formula  space group  system  functional  remark  result  measured
MnCo2Ni2Pt3  Cm  -  PBEsol+DMFT  -  maximum long-time d-shell magnetic moment in the paramagnetic phase 3.838 Bohr magnetons; largest instantaneous d-shell magnetic moment 3.957 Bohr magnetons  -
tetragonal Co1 Ir4 Si3 Y2  P-4m2  Ni_Ir defect (site 1 of 3), 1/16 substitution  HSE06  -  DOS within ~0.4 eV of EF 0.391 states/eV per atom; spin polarization P close to the Fermi level -3.56 %; total spin moment ms of the cell 8.61 Bohr magnetons; max. atomic spin moment ms 2.225 Bohr magnetons  -
tetragonal Co1 Ni2 W1  I-4m2  neutral V_Ni defect (site 1 of 2), 32-atom simulation cell  r²SCAN  -  average outward relaxation of the first-neighbor shell around the defect -0.035 angstrom; greatest distance moved by any host atom 0.059 angstrom  -
ZrTa5Ru8Ga2  P2/m  -  PET-MAD-S 1.6 (machine-learned potential)  -  formation energy -0.55 eV atom⁻¹  -
rhombohedral Ir1 Sn1 Sr1 Zn1  R3m  Pb_Sn defect, 1/8 substitution  PET-OMAD-S (machine-learned potential)  -  substitutional energy 0.65 eV  -
ilmenite-type NiTiO3  -  Mo_Ni defect, 1/8 substitution  HSE06  not the ground state  calculated E_gap (HOMO-LUMO) 0.000 eV; total spin moment ms of the cell 16 Bohr magnetons  -
TiCo  Pnma  neutral Co vacancy, 32-atom cell, Co-rich  r2SCAN+rVV10  -  energy of formation 1.45 eV  -
orthorhombic B1 Ga2 N3 (100)  Imm2  7.4-Å-thick slab  HSE12s  -  ionization potential 6.16 eV  -
RhNi4Cu15  P4/mmm  Fe substituting for Ni (site 2 of 2), 25% Fe  rev-vdW-DF2  -  DOS within ~0.4 eV of EF 0.792 states/eV per atom; spin polarization P close to the Fermi level -19.99 %; total spin moment ms of the cell 2.788 Bohr magnetons; max. atomic spin moment ms 2.663 Bohr magnetons  -
monoclinic Ir1 O5 Y1  C2/c  S_O defect (site 1 of 3), 1/20 substitution  HSE06  doubtful: it includes the strain energy of another functional's geometry  substitutional energy 2.88 eV  -
cubic Ca1 Ir1 Y1 (110)  F-43m  7.1-Å-thick slab  N12-SX  -  electron affinity (EA) 2.84 eV  -
cubic Al1 In1 Zr6  Pm-3  -  r²SCAN  -  DOS within ~0.4 eV of EF 1.070 states/eV per atom  -
orthorhombic Au1 Mg3 Pd1  Cmcm  -  PET-OMat-S (machine-learned potential)  -  lowest Γ-point phonon frequency excluding acoustic modes (imaginary reported as negative) 34.47 1/cm  -
Ba2Sc2O5  P4/mmm  Pb substituting for Ba (8-fold site), 1 in 8  N12  -  calculated maximum gap around the Fermi energy 2.029 eV; calculated E_gap (HOMO-LUMO) 2.029 eV  -
trigonal Hf1 S3 Se5 Sn3  P3m1  neutral Se_Sn defect (site 3 of 3), 36-atom simulation cell  r2SCAN+D3(BJ)  -  calculated maximum gap around the Fermi energy 0.719 eV; calculated E_gap (HOMO-LUMO) 0.719 eV  -
tetragonal Au1 Si2 Sr1 Zn1 (100)  I-4m2  6.4-Å-thick slab  N12  doubtful: it includes the strain energy of another functional's geometry  E_surf 1.06 J/m^2  -
orthorhombic BiF3 (100)  -  6.5-Å-thick slab  HSE06  -  average nearest-neighbour interatomic distance 2.100 angstrom; slab thickness between the outermost nuclei 5.827 angstrom; shortest nearest-neighbor distance 2.036 angstrom  -
rhombohedral Al1 Cr2 O6 Sc1  R3  neutral Sc_i defect, supercell size: 40 atoms, reference: pure elements  r²SCAN  -  energy of formation 2.68 eV  -
Na3As-type Na3P (10-10)  -  17.1-Å-thick slab  PET-OMat-S (machine-learned potential)  -  E_surf 0.72 J/m^2  -
trigonal Cd1 Cr1 I1 O6  P312  -  PBEsol+DMFT  not the ground state  maximum long-time d-shell magnetic moment in the paramagnetic phase 2.905 Bohr magnetons; largest instantaneous d-shell magnetic moment 3.061 Bohr magnetons  -
tetragonal WO3  P4/ncc  -  DD-RSH-CAM  -  calculated maximum gap around the Fermi energy 2.953 eV; calculated E_gap (HOMO-LUMO) 2.953 eV  WO3 (P21/c): band gap = 2.8 eV (n-type)
Mg4SnGeO8  Cm  -  HSE06  -  formation energy -2.31 eV atom⁻¹  -
tetragonal Pt2 Si2 Ti1 Zr1  P-4m2  Ge_Si defect (site 2 of 2), 1/8 substitution  r²SCAN  -  cell parameter a 4.240 angstrom; length of lattice vector c 6.004 angstrom; average distance from the impurity site to the 4 nearest atoms 2.676 angstrom; change in average atomic volume 0.390 %  -
trigonal Nb1 Ru6 Ta2 Ti3  P-3m1  -  PBEsol  -  DOS within ~0.4 eV of EF 1.065 states/eV per atom  -
orthorhombic Cd2 Hg1 S2 Se1 (100)  Cmc2_1  6.3-Å-thick slab  HSE06  -  calculated min. direct gap 2.350 eV  -
monoclinic Ga1 I2  C2  neutral V_Ga defect (4-fold site), 48-atom simulation cell  HSE06  -  average outward relaxation of the first-neighbor shell around the defect -0.112 angstrom; greatest distance moved by any host atom 2.445 angstrom  -
wurtzite-derived Mg2SbN3  Cmc21  (100) surface, 10.3 Å film  vdW-DF3-opt2  -  calculated min. direct gap 1.549 eV  -
cubic Al1 Ge1 Ni1  F-43m  Pd_Ni defect, 1/8 substitution  r²SCAN  -  substitutional energy -0.06 eV  -
B3 ZnO  -  Ni_Zn defect, 1/27 substitution  r²SCAN  -  cell parameter a 4.552 angstrom; change in average atomic volume -0.064 %  -
Ni3Pd3C2  C2  -  r²SCAN  -  average distance d_avg from Ni to the 2 nearest atoms 1.865 angstrom; average distance d_avg from Pd to the 2 nearest atoms 2.085 angstrom  -
hexagonal Ir2 Ru3  P-6m2  Au_Ir defect (site 1 of 2), doped with 6.25% gold  MS-PBEl  -  DOS within ~0.4 eV of EF 0.874 states/eV per atom  -
hexagonal Pt2 Si3  P6_3/mmc  -  vdW-DF-cx  -  DOS within ~0.4 eV of EF 0.285 states/eV per atom  -